DFT results

Calculations on a Si dangling bond (backed by three O) with added F near the interface of SiO2 on Si0.75Ge0.25(001) strained to Si (depth in a-SiO₂ = 3.6 Å, relative to interface 2) with DFT-HSE06 (remark: one site in one model) yield a total spin magnetic moment (q = 0) of 0.00 Bohr magnetons, a distance from the F atom to its nearest bonded neighbor, Si, in the 0 charge state of 1.576 angstrom and a q_IAO(F), charge state 0 of -0.55 e. With DFT-HSE06, we obtain for oxygen-vacancy–chlorine complex near the interface of an amorphous HfO₂ film on amorphous Al₂O₃ (depth in a-Al₂O₃ = 0.1 Å, relative to interface 1) (remark: one site in one model; its depth differs with its charge) a total spin magnetic moment (q = +2) of 1 Bohr magnetons, a distance from the Cl atom to its nearest bonded neighbor, Al, in the +2 charge state of 2.380 angstrom, a q_IAO(Cl), charge state +2 of -0.24 e and a highest Hirshfeld atomic spin density, on O, q = +2 of 0.73 Bohr magnetons. Calculations on O interstitial near the amorphous Al₂O₃/amorphous InGaZn₄O₇ interface (amorphous Al₂O₃ layer, 4.4 Å away from interface 1, bonded to 3 aluminum atom(s) when the charge is +2 and 4 when it is -2) with DFT-HSE06 (remark: one site in one model; the defect moves or rebonds away from this site; its depth differs with its charge) yield a total spin magnetic moment (q = +2) of 0.00 Bohr magnetons, a distance from the O atom to its nearest bonded neighbor, Al, in the +2 charge state of 1.782 angstrom and a q_IAO(O), charge state +2 of -0.89 e. With DFT-HSE06, we obtain for O_i at the SiO₂/Al₀.₂₅Ga₀.₇₅N interface for both polarities of Al₀.₂₅Ga₀.₇₅N (5.1 Å into the Al0.25Ga0.75N from interface 2, the N face, (000-1), of Al0.25Ga0.75N against SiO2, bonded to 2 Al + 2 Ga at charge +2, bonded to 3 Al at charge -2) (remark: one site in one model) a total spin magnetic moment (q = -1) of 1 Bohr magnetons, a distance from the O atom to its nearest bonded neighbor, Al, in the -1 charge state of 1.703 angstrom, a q_IAO(O), charge state -1 of -0.84 e and a highest Hirshfeld atomic spin density, on N, q = -1 of 0.62 Bohr magnetons. Calculations on an isolated Si atom on a free-standing pristine graphene sheet (at its landing spot on the sheet) with RPBE-D3(0) on r2SCAN+rVV10 geometries yield a total spin magnetic moment of 2 Bohr magnetons. With DFT-HSE06, we obtain for oxygen vacancy near the a-HfO₂/a-In₂O₃ interface (d = 5.4 Å from interface 1 into a-HfO₂, local coordination 2 × Hf) (remark: one site in one model) a total spin magnetic moment (q = 0) of 0.00 Bohr magnetons and a minimum Hf–Hf distance across the vacancy (q = 0) of 3.38 angstrom. Calculations on interstitial H near the Ge(110)/GeO₂ interface (amorphous GeO₂ layer, 0.9 Å away from interface 2, bonded to 1 oxygen atom(s) when the charge is +1 and 1 when it is -1) with DFT-HSE06 (remark: one site in one model; the H stays a proton, with its electrons on the stack's own atoms) yield a total spin magnetic moment (q = -1) of 0.00 Bohr magnetons, a distance from the H atom to its nearest bonded neighbor, O, in the -1 charge state of 0.976 angstrom and a q_IAO(H), charge state -1 of 0.34 e. Calculations on interstitial C near the interface of SiO2 on 4H-SiC(11-20) (6.3 Å into the 4H-SiC from interface 2, bonded to 1 C + 2 Si at charge +2, bonded to 1 C + 3 Si at charge -2) with DFT-HSE06 (remark: one site in one model) yield a total spin magnetic moment (q = 0) of 2 Bohr magnetons, a closest-neighbor bond length of the C atom, to another C, charge state 0 of 1.359 angstrom, a q_IAO(C), charge state 0 of -0.64 e and a highest Hirshfeld atomic spin density, on C, q = 0 of 0.54 Bohr magnetons. Calculations on an As vacancy with added H near the interface of Al₂O₃ on cation-terminated In₀.₅Ga₀.₅As(001) (2.0 Å into the In₀.₅Ga₀.₅As from interface 1, its upper cation-terminated (001) face against Al₂O₃) with DFT-HSE06 (remark: one site in one model; the passivant doesn't stay bonded at the defect; its depth differs with its charge) yield a total spin magnetic moment (q = +1) of 1 Bohr magnetons, a distance from the H atom to its nearest bonded neighbor, O, in the +1 charge state of 0.988 angstrom, a q_IAO(H), charge state +1 of 0.36 e and a highest Hirshfeld atomic spin density, on In, q = +1 of 0.27 Bohr magnetons. Calculations on a Ge vacancy near the SiO₂/Si₀.₅Ge₀.₅(001) interface (Si₀.₅Ge₀.₅ strained to Si) (depth in Si₀.₅Ge₀.₅ = 6.4 Å relative to interface 1, first-shell neighbours 2×Ge, 2×Si) with DFT-HSE06 (remark: one site in one model) yield a total spin magnetic moment (q = -2) of 0.00 Bohr magnetons and a minimum cross-vacancy Si-Ge distance, q = -2 of 2.93 angstrom. Calculations on one B atom on a free-standing trigonal-prismatic (1H) MoS₂ monolayer with one missing S in each face at the closest possible spacing (at its landing spot on the sheet) with HSE06-D3(BJ) on r2SCAN+rVV10 geometries yield a total spin magnetic moment of 1 Bohr magnetons and a calculated Γ-point band gap (79-atom sheet supercell) of 0.85 eV. Calculations on one fluorine atom on suspended monolayer 1H-WSe₂ with a single top-side selenium vacancy (where it lands from above) with HSE06-D3(BJ) on r2SCAN+rVV10 geometries yield a total spin magnetic moment of 1 Bohr magnetons and a calculated Γ-point band gap (80-atom sheet supercell) of 1.50 eV. Calculations on interstitial H near the interface of Si3N4 on GaN(1-100) (3.4 Å into the amorphous Si3N4 from interface 2, bonded to 1 N at charge +1, bonded to 1 Si at charge -1) with DFT-HSE06 (remark: one site in one model) yield a total spin magnetic moment (q = +1) of 0.00 Bohr magnetons, a distance from the H atom to its nearest bonded neighbor, N, in the +1 charge state of 1.033 angstrom and a q_IAO(H), charge state +1 of 0.33 e. With DFT-r2SCAN, we obtain for Si-rich a-SiN:H (13% H) containing one added Y atom (defect charge +1, ensemble average over cells) (remark: the glass is a bond-switching model) a M_tot (initial state of migration) of 0.0 Bohr magnetons, a NN distance of Y (initial state, IS, of the migration path) of 2.10 angstrom and an initial-state strain energy of the glass matrix for migration of 5.88 eV. Calculations on an O vacancy with added N near the interface of amorphous HfO2 on monolayer WS2 (1.1 Å into the amorphous HfO2 from interface 1) with HSE06+D3(BJ) (remark: one site in one model) yield a total spin magnetic moment (q = +1) of 0.00 Bohr magnetons, a distance from the N atom to its nearest bonded neighbor, S, in the +1 charge state of 1.554 angstrom and a q_IAO(N), charge state +1 of -1.02 e. With DFT-HSE06, we obtain for O_i near the interfaces of ZrO₂ with a SiO₂ interlayer on Si(001) (4.7 Å into the amorphous ZrO2 from interface 3, the second interface of SiO2 with ZrO2, bonded to 1 Si + 2 Zr at charge -2) (remark: one site in one model; the defect moves or rebonds away from this site) a total spin magnetic moment (q = -2) of 0.00 Bohr magnetons, a distance from the O atom to its nearest bonded neighbor, Si, in the -2 charge state of 1.615 angstrom and a q_IAO(O), charge state -2 of -0.87 e. With DFT-HSE06, we obtain for Ti on Ga's site near the interface of amorphous HfO2 on amorphous InGa3Zn2O8 (0.5 Å into the amorphous InGa3Zn2O8 from interface 2, at a site bonded to 4 O) (remark: one site in one model) a total spin magnetic moment (q = 0) of 1 Bohr magnetons, a distance from the Ti atom to its nearest bonded neighbor, O, in the 0 charge state of 1.864 angstrom, a q_IAO(Ti), charge state 0 of 1.42 e and a highest Hirshfeld atomic spin density, on Ti, q = 0 of 0.87 Bohr magnetons. Calculations on Mo_Si near the a-SiO₂/monolayer MoS₂ interface (d = 6.9 Å from interface 2 into a-SiO₂, local coordination 4 × O) with HSE06+D3(BJ) (remark: one site in one model) yield a total spin magnetic moment (q = +1) of 1 Bohr magnetons, a distance from the Mo atom to its nearest bonded neighbor, O, in the +1 charge state of 1.797 angstrom, a q_IAO(Mo), charge state +1 of 1.82 e and a highest Hirshfeld atomic spin density, on Mo, q = +1 of 0.77 Bohr magnetons. With DFT-HSE06, we obtain for (V_O + N) near the interface of amorphous Al₂O₃ with overlying orthorhombic Hf₀.₅Zr₀.₅O₂(100) (depth in a-Al₂O₃ = 0.0 Å, relative to interface 1) (remark: one site in one model) a total spin magnetic moment (q = -1) of 0.00 Bohr magnetons, a distance from the N atom to its nearest bonded neighbor, Al, in the -1 charge state of 2.036 angstrom and a q_IAO(N), charge state -1 of -0.97 e. With DFT-HSE06, we obtain for P replacing the dangling-bond Si (backed by two Si and one O) near HfSiO₄ on Si(001) (in the silicon, 0.7 Å away from interface 1 with HfSiO₄, top (001) face) (remark: one site in one model) a total spin magnetic moment (q = -1) of 1 Bohr magnetons, a distance from the P atom to its nearest bonded neighbor, Si, in the -1 charge state of 2.239 angstrom, a q_IAO(P), charge state -1 of -0.14 e and a highest Hirshfeld atomic spin density, on P, q = -1 of 0.61 Bohr magnetons. With DFT-HSE06, we obtain for interstitial oxygen near the interface of SiO₂ on (001) Si under a biaxial compression of 1.5% (0.1 Å into the Si from interface 1, bonded to 2 Si at charge 0, bonded to 2 Si at charge -2) (remark: one site in one model; its rebonding leaves an atom further out short of a bond) a total spin magnetic moment (q = -1) of 1 Bohr magnetons, a distance from the O atom to its nearest bonded neighbor, Si, in the -1 charge state of 1.610 angstrom, a q_IAO(O), charge state -1 of -0.92 e and a highest Hirshfeld atomic spin density, on Si, q = -1 of 0.49 Bohr magnetons. With DFT-HSE06, we obtain for a Ga vacancy near the interface of pseudomorphic Al0.5Ga0.5N on GaN(0001) (4.1 Å into the Al0.5Ga0.5N from interface 1, the Ga face, (0001), of GaN against Al0.5Ga0.5N, at a site bonded to 4 N) (remark: one site in one model; the defect moves or rebonds away from this site) a total spin magnetic moment (q = +3) of 0.00 Bohr magnetons and a minimum N–N distance across the vacancy (q = +3) of 1.26 angstrom. Calculations on H-decorated O vacancy near the interface of amorphous HfO₂ on amorphous SiO₂ (interface model 2) (depth in a-HfO₂ = 0.3 Å, relative to interface 1) with DFT-HSE06 (remark: one site in one model) yield a total spin magnetic moment (q = +1) of 0.00 Bohr magnetons, a distance from the H atom to its nearest bonded neighbor, Si, in the +1 charge state of 1.491 angstrom and a q_IAO(H), charge state +1 of -0.23 e. With HSE06-D3(BJ) on r2SCAN+rVV10 geometries, we obtain for one N₂ molecule on a suspended 1H-MoS₂ monolayer with a MoS₆ vacancy (one Mo plus its six S neighbours) (at the bottom of the physisorption potential well) (remark: the molecule can also react with the sheet) a total spin magnetic moment of 6 Bohr magnetons, a μ_anti,max (PAW sphere) of 0.25 Bohr magnetons, a largest on-site moment in the PAW sphere, magnitude of 1.13 Bohr magnetons and a calculated Γ-point band gap (74-atom sheet supercell) of 0.69 eV. With DFT-HSE06, we obtain for a Ga vacancy with added 3 H near the interface of pseudomorphic Al0.25Ga0.75N on GaN(0001) (4.2 Å into the Al0.25Ga0.75N from interface 1, the Ga face, (0001), of GaN against Al0.25Ga0.75N) (remark: one site in one model) a total spin magnetic moment (q = +1) of 1 Bohr magnetons and a highest Hirshfeld atomic spin density, on N, q = +1 of 0.72 Bohr magnetons. Calculations on an O vacancy with added NH near the interface of amorphous SiO2 on amorphous InGaZnO4 (2.2 Å into the amorphous InGaZnO4 from interface 1) with DFT-HSE06 (remark: one site in one model; the passivant doesn't stay bonded at the defect) yield a total spin magnetic moment (q = +5) of 1 Bohr magnetons and a highest Hirshfeld atomic spin density, on N, q = +5 of 0.56 Bohr magnetons. With DFT-HSE06, we obtain for C on Hf's site near the interface of amorphous HfO2 on amorphous InGaZn4O7 (1.2 Å into the amorphous HfO2 from interface 1, at a site bonded to 5 O) (remark: one site in one model) a total spin magnetic moment (q = 0) of 0.00 Bohr magnetons, a distance from the C atom to its nearest bonded neighbor, O, in the 0 charge state of 1.243 angstrom and a q_IAO(C), charge state 0 of 0.76 e. Calculations on one Br atom on free-standing graphene with a divacancy whose 4 rim atoms are replaced by N and O in turn (saddle-point configuration for penetration) with r2SCAN+rVV10 (remark: bonds of the sheet break open) yield a total spin magnetic moment of 1 Bohr magnetons. Calculations on the H-decorated V_O near the interface of amorphous Al₂O₃ on SnO(001) (depth in a-Al₂O₃ = 1.1 Å, relative to interface 1) with HSE06+D3(BJ) (remark: one site in one model) yield a total spin magnetic moment (q = -1) of 0.00 Bohr magnetons, a distance from the H atom to its nearest bonded neighbor, Al, in the -1 charge state of 1.722 angstrom and a q_IAO(H), charge state -1 of -0.25 e. Calculations on O_i near the interfaces of Hf₀.₅Zr₀.₅O₂ with a SiO₂ interlayer on Si(001) (0.1 Å into the amorphous Hf0.5Zr0.5O2 from interface 2, the first interface of SiO2 with Hf0.5Zr0.5O2, bonded to 1 Si + 2 Zr at charge 0, bonded to 1 Si + 2 Zr at charge -2) with DFT-HSE06 (remark: one site in one model; the defect moves or rebonds away from this site; its depth differs with its charge) yield a total spin magnetic moment (q = -2) of 0.00 Bohr magnetons, a distance from the O atom to its nearest bonded neighbor, Si, in the -2 charge state of 1.632 angstrom and a q_IAO(O), charge state -2 of -0.88 e. Calculations on V_O near the interface of HfO₂/SiO₂ on Si₀.₇₅Ge₀.₂₅(001) pseudomorphically strained to Si (d = 2.8 Å from interface 1 (upper Si₀.₇₅Ge₀.₂₅(001)/a-SiO₂ interface) into amorphous SiO₂, coordinated by 2 Si) with DFT-HSE06 (remark: one site in one model) yield a total spin magnetic moment (q = 0) of 0.00 Bohr magnetons and a minimum Si–Si distance across the vacancy (q = 0) of 2.69 angstrom. With DFT-HSE06, we obtain for Cu interstitial near the amorphous HfO₂/amorphous In₃GaZn₂O₈ interface (within the a-In₃GaZn₂O₈ film, 0.5 Å away from interface no. 2, (4 O, 1 Zn)-coordinated at net charge +3, (2 O, 1 Zn)-coordinated at net charge +1) (remark: one site in one model) a total spin magnetic moment (q = +1) of 0.00 Bohr magnetons, a distance from the Cu atom to its nearest bonded neighbor, O, in the +1 charge state of 1.880 angstrom and a q_IAO(Cu), charge state +1 of 0.71 e.